DFT results

V3Ni9Cu2Zn2 (P21/m) by r²SCAN → G-modulus 85 GPa, elastic modulus (E) 224 GPa
hexagonal Ta3InC2 (P63/mmc) by r2SCAN+rVV10 → heat of formation -0.58 eV per atom
rhombohedral NaAcS2 (R-3m) by HSE06 → calculated minimum direct band gap 4.01 eV, calculated E_g^SOC 3.65 eV
rhombohedral GaAlGeSiSe2 (R-3m) by r2SCAN+rVV10 → heat of formation -0.51 eV per atom